{"formula": "(COS)(CO2)5", "sg": "P21, No. 4", "case": "N_O", "xc": "the study of a defect (r²SCAN+rVV10, against HSE06's band edges)", "energy of formation of the defect with the Fermi energy at the gap centre, in the growth limit that favours it [eV]": 3.04}